DFT results

compound & space group & method & electron work function [eV] \\
\hline
(100)-oriented Nb$_5$GaSb$_2$ surface & I4/mcm, tetragonal & DFT-r2SCAN & 4.2 \\